First-principles data

According to PET-OMat-S (machine-learned potential), LaScCo4Ni2C2 (space group I4/mmm) (remark: doubtful: the cell and its end members may not have kept one structure) has an alloy formation enthalpy from the P4/mmm parent compounds ScCo2NiC and LaCo2NiC of 15.60 meV atom⁻¹.